formula, space group, functional, cell volume per atom [A^3/atom]
CuZnInSe3, #8, r2SCAN, 24